Simulation summary

At the HSE06 at r2SCAN's lattice level, the Si-Te pair (Si_Ga–Te_P) in GaP (charge 0, C3v symmetry, local vibrational mode: the highest of 3, 2-fold degenerate) shows a harmonic vibrational frequency (64-site supercell, single k-point) of 464 cm⁻¹.

At the r2SCAN+rVV10 level, a polar Pca2_1 HfO2(001) slab between the Zr faces of two ZrB2(0001) electrodes shorted together (8-cation-layer monodomain film, abrupt interfaces, AlB2-type ZrB2 electrodes strained to match, cubic fluorite as the polarization reference) (remark: this method missed its lab check; includes any change in the interface's bonding) shows a ΔΦ_B for electrons (P away from electrode − P toward electrode) of 0.64 eV and an effective screening length of the metal–ferroelectric interface of 0.059 angstrom.

At the r2SCAN on HSE06 geometries level, Ni substituting for Y in cubic Y2O3 (charge 0, spin 1/2, on the Y site with 6 O at a mean 2.28 Å, about Ci symmetry, nucleus: Ni with 4 O at 2.00 Å, part of the defect and with the most spin) (remark: not checked against measurements) shows a ⁶¹Ni quadrupole coupling constant of -17.9 MHz.

According to one-shot HSE06 on r2SCAN+rVV10 orbitals and geometries, an unsupported (001) nanosheet comprising 6 cationic layers of t-Hf0.5Zr0.5O2 (P42/nmc) (orientation referred to a 3.6 Å × 3.6 Å × 5.2 Å cell, cation planes alternately Hf and Zr, 1 surface O per 26 Å² on each face replaced with 2 Cl apiece) (remark: not checked against measurements; the bare film is only metastable; it may have no barrier to the lower form; only metastable) has a total-energy change per oxygen atom of the bare film replaced by 2 Cl, with uptake of HCl and release of H2O (exothermic if negative) of -0.098 eV and a shift in bulk-based ionization potential from the bare-slab value (averaged over both surfaces) of 1.06 eV.

At the RPBE ΔSCF on r2SCAN+rVV10 geometries level, a C atom (bonded to 3 H and N, and to Ti of the surface; one of 2 alike) of intact adsorbed Ta(NMe2)5 on clean C54-TiSi2(001) slab (areal coverage of 0.64 per square nanometer) (remark: its lab check passed, but had no case like this; the thin slab distorts; the surface is metastable, as it has a lower form; at best metastable, as a reacted form is lower) shows a C 1s binding energy (referenced to the Fermi level, calibrated to one measured line) of 285.82 eV.

According to rev-vdW-DF2, Si3H8 adsorbed on a Ni/Si-terminated NiSi(111) slab already carrying 1.9 Me-amd per nm² (1.54 nm² cell, Me-amd: N,N'-dimethylacetamidinate) (remark: the layer rearranges into a higher form than its reference, and a lower one may exist; an adsorbed state may be short-lived; it may split as it lands; the search may have missed a lower arrangement of the layer) has a q_ads (Bader) of -0.13 e, a work-function difference between the surface with and without the adsorbate of -0.17 eV and a harmonic ν_max of the adsorbate of 2176 cm⁻¹.

At the r2SCAN+rVV10//rev-vdW-DF2 level, the reaction AlH(MeCp)* → Al(MeCp)* + H* on Al-terminated D023-ZrAl3(110) (remark: the same calculation in rev-vdW-DF2 missed its lab check) shows a reaction barrier measured from the adsorbed reactant of 0.19 eV.

According to PBE0-D3(BJ)//ωB97X-D3(BJ), the gas-phase ligand exchange Ni(EtCp)2 + Al(CH3)3 → Ni(EtCp)(CH3) + Al(EtCp)(CH3)2 (remark: not checked against measurements) has a TS enthalpy at 298 K vs. separated reactants (triplet path, step 1 of 2) of 22.1 kJ/mol.

According to HSE06 on r2SCAN+rVV10 geometries, polar orthorhombic ZrO2 (space group 29) with a cation-site Ti fraction of 12.5% (epitaxially strained to the (001) plane of the polar phase at 0% biaxial strain, in its own lowest-energy orientation, single Zr28Ti4O64 SQS) (remark: not checked against measurements) has a highest occupied state relative to that of the polar Pca2_1 film (anion alignment) of 0.00 eV and a conduction-band offset relative to the polar Pca21 film (anion-aligned) of 0.00 eV.

According to optB88-vdW//rev-vdW-DF2, the reaction AlH(CH3)2* → AlH(CH3)* + CH3* on Al-terminated θ-CuAl2(001) precovered with 1.1 iPr-amd per nm² (1.83 nm² cell, iPr-amd: N,N'-diisopropylacetamidinate) (remark: the same calculation in rev-vdW-DF2 missed its lab check on clean surfaces' barriers; the clean surface's cell may differ in width) has an E_TS(covered) − E_TS(clean), both relative to the gas phase of -0.03 eV.

At the r2SCAN+rVV10 level, one H2O molecule in non-crystalline TiSi2O6 (static geometry at the minimum-energy site of one simulation cell, centre 2.09 Å from the closest atom of the guest-free glass, closest contact H···O = 1.61 Å) (remark: a learned potential made the glass; bonds of the glass change) shows a 7th highest harmonic eigenfrequency of the guest with the glass immobilised of 440 cm⁻¹, a 8th highest harmonic eigenfrequency of the guest with the glass immobilised of 280 cm⁻¹ and a 9th highest harmonic eigenfrequency of the guest with the glass immobilised of 140 cm⁻¹.

At the binary-encounter-Bethe (BEB) theory on G0W0 levels//ωB97X-D3(BJ) level, gaseous InH2(AsH3) (name: (arsine)dihydridoindium) (remark: not checked against measurements) shows an incident electron energy at maximum ionization cross section of 60 eV.

At the PBEsol ΔSCF on r2SCAN+rVV10 geometries level, a surface Al atom (bonded to 7 Al, and to 2 O of the adsorbate; 0.2 Å above the adsorbate-free surface's top heavy atom) beside reacted RuO4 (split into O3Ru (on Al) and O (on Al)) on bare Al(111) (coverage 0.91 per nm²) (remark: its lab check passed, but had no case like this; other products may be lower) shows an Al 2p3/2 binding energy (referenced to the Fermi level, calibrated to one measured line) of 73.44 eV and an Al 2p3/2 relative binding energy (substrate line set to zero) of 0.80 eV.

At the r²SCAN level, Ti on Si's site with added H near the interface of nitrided SiO2 on the polar faces of 4H-SiC (3.1 Å into the 4H-SiC from interface 1, the Si face, (0001), of 4H-SiC against nitrided SiO2) (remark: one site in one model; its depth differs with its charge; this method missed its lab check) shows an equilibrium Si-H bond length, charge state -1 of 1.478 angstrom, a Si-H stretch harmonic vibrational frequency in the -1 charge state of 2233 cm⁻¹, an anharmonic Si–H stretch-mode frequency at charge state -1 of 2163 cm⁻¹, a harmonic Si–²H stretching frequency, charge state -1 of 1606 cm⁻¹ and an anharmonic Si-deuterium stretching vibrational frequency in the -1 charge state of 1570 cm⁻¹.

At the harmonic transition-state theory on rev-vdW-DF2 level, the reaction TaCp(NH)(CO)2* → TaCp(CO)2* + NH* on N-terminated ε-TaN(10-11) (remark: this method missed its lab check on barriers; a pose with a barely broken bond is lower; the barrier may be far too high, as the path may not begin at the reactant's lowest pose; only an estimate, as no saddle converged) shows a log10 of the reverse rate coefficient in s⁻¹ per surface site at 300 °C, for unit coverages of the reacting species of 4.6.

According to HISS, As on O's site in monoclinic ZrO2 [P21/c] (on the O site with 3 Zr neighbours at a mean 2.09 Å, net spin 1 μB at charge 0 and 0 μB at charge -1) (remark: it has rearranged away from the named sites; one charge is never the lowest (negative U); such values missed their lab check) has a photoluminescence linewidth at 0 K for recombination of a conduction-band electron with the defect in charge state 0 of 0.51 eV.

At the HISS level, amorphous indium silicon zinc oxide (In:Si:Zn = 3:1:2 in atomic ratio) with interstitial hydrogen (model 1 (145 atoms/cell)) (remark: a learned potential made the glass; the activation energy is too high, to judge by measurements on In-Ga-Zn oxides) shows a percolation barrier for migration, referenced to the deepest site, charge +1 of 1.38 eV.

At the TASK on r2SCAN+rVV10 geometries level, 2H-WSe2 (P63/mmc) with a substitutional Mo_W density of 6.7×10²⁰ cm⁻³ (4.17% of the W sublattice) (neutral dopants periodically arranged in the layered bulk, cell fixed to the undoped r2SCAN+rVV10 one, spin-orbit interaction omitted) (remark: not checked against measurements) shows an energy of the conduction valley at 0.25 of the way from K to H relative to the band edge in the undoped host of 0.096 eV, a change upon doping in the energy offset from the CBM of the conduction valley at fractional position 0.25 on the path from K to H of 0.014 eV, a K valley depth below the valence band maximum (undoped host) of 0.222 eV and a variation with doping of the valence-band valley depth at K below the VB maximum of 0.002 eV.

At the r²SCAN level, zirconium interstitial in amorphous W2C (inserted into the largest voids, then relaxed, average over sites) (remark: a learned potential made the glass) shows an electrons lost by Zr at the lowest-barrier hop's transition state (Bader analysis) of 1.60 e, a Bader volume of Zr at the saddle point of the lowest-barrier hop of 12.1 Å^3, a local moment on the Zr atom at the top of the lowest migration barrier of 0 μ_B and a distance from Zr to its nearest atom at the easiest hop's saddle of 2.17 angstrom.

According to r2SCAN ΔSCF on HSE06 geometries, a Hf atom (bonded to 6 O at 1.94 to 2.56 Å; 2.5 Å from the defect's centre; 1.3 Å into the orthorhombic Hf0.5Zr0.5O2 from the interface) at an O vacancy (charge 0; 3.0 Å into the orthorhombic Hf0.5Zr0.5O2 from the interface) in a stack of (100)-oriented orthorhombic Hf0.5Zr0.5O2 on amorphous SiO2 (remark: atoms' shifts narrowly missed their lab check; one small model of the interface; the alloy is an ordered stand-in; the frozen core made Hf's shifts 21% too large in test molecules) has a Hf 4f XPS shift relative to the mean line of pristine orthorhombic Hf0.5Zr0.5O2 of -0.76 eV.

According to r2SCAN on HSE06 geometries, Ge on Al's site next to N on O's site in α-Al2O3 [R-3c] (charge +1, spin 1/2, about C1 symmetry, nucleus: N with 1 Ge at 1.85 Å and 3 Al at 1.92 to 2.10 Å, part of the defect and with the most spin) has an e²Qq/h (¹⁴N) of 5.17 MHz and a local spin population from Voronoi analysis of 0.793 electrons.

According to r²SCAN, an isolated 1.19 nm thick (101) slab of MoSi2 [I4/mmm] (12 atomic layers, Si termination top and bottom, bulk-truncated d_12(Si–Mo) = 0.99 Å, ordered Cl adatoms (7.4 nm⁻²) on the top face only) has a N(E_F) per atom of the conductor of 0.218 states/(eV atom).

According to r2SCAN with half a core hole, an O atom (neighbours Ga at 1.86 Å (which has 4 O), Ga at 1.86 Å (5 O), Zn at 2.21 Å (4 O), Zn at 2.27 Å (5 O); 2.61 Å from the defect) at an O vacancy (charge +2; the missing O was bonded to 2 Ga and 1 Zn; nearest metals Zn at 1.5 Å, Ga at 2.1 Å, Ga at 2.9 Å, Zn at 3.1 Å and Ga at 3.3 Å) in Ga-Zn-O in the amorphous phase (Ga:Zn at. ratio 1:1) (1 eV smearing, energy calibration from the experimental ZnO peak position) (remark: not checked against measurements; a learned potential made the glass; includes a lasting rearrangement of the glass) has an O K-edge σ_abs at peak 1 of 3 of 1.36 Mb, a σ_abs at O K-edge peak 2 of 3 of 1.03 Mb and an O K-edge XANES peak cross-section (peak 3 of 3) of 0.52 Mb.

According to optB88-vdW//rev-vdW-DF2, the reaction 7 Al(CH3CH(CH2)CH3)3(g) + 2 Ni(CH2CHCH2)Cp(g) → Ni2Al3(s) + 2 Al(CH3CH(CH2)CH3)2(CH2CHCH2)(g) + 2 AlCp(g) + 17 CH3C(CH2)CH3(g) + 17/2 H2(g) (remark: this method missed its lab check, putting depositions too far uphill) has a reaction energy (electronic) of 9.34 eV, a Gibbs free energy of reaction at 200 °C and 1 bar partial pressure of each gas of -7.46 eV, a Gibbs free energy of reaction at 300 °C and 1 bar partial pressure of each gas of -10.45 eV and a Gibbs free energy of reaction at 400 °C and 1 bar partial pressure of each gas of -13.44 eV.